Task: estimate the r²SCAN+D3(BJ) result for W<sub>2</sub>ZrS<sub>5</sub>Te in No. 8 (remark: doubtful).
Answer: electron effective mass 1.98 m_e

Task: estimate the TASK result for AsOF in No. 9 (+1% biaxial strain in the (100) plane).
Answer: electron effective mass 1.04 m_e